Simulation summary

| Crystal | Space group | Case | Method | Formation enthalpy [eV/atom] |
|---|---|---|---|---|
| BiInSb2Se6 | Cm | sheet, 1 layer | rVV10 | -0.26 |